First-principles data

Formula  Space group  Method  Result
KBaAmWO6  F-43m, no. 216  r²SCAN  electron effective mass 2.60 m0
YTiBO5  C2/c  r²SCAN  D_calc 4.61 g/cm³